Simulation summary

When hexagonal Bi1 Mg15 (P-6m2, no. 187) is calculated with DFT (r2SCAN), the formation energy is -0.01 eV per atom.
When rhombohedral Ga7 La3 Ni2 (R-3m, no. 166) is calculated with DFT (r2SCAN), the formation energy is -0.60 eV per atom.